Within r2SCAN, Ni3Cs2S4 (space group Fmmm) (at 600 K) is found to have a cubic-to-harmonic force ratio in percent at classical thermal displacements of 29, a 4ph percentage of the scattering rate of heat-carrying modes of 18 and a 100 × κ_C/(κ_P + κ_C) of 9.